{"compound": "Ga2Te5 (digallium pentatelluride)", "space_group": "Cc", "method": "r²SCAN+rVV10 and r²SCAN", "C46 [GPa]": 0.0}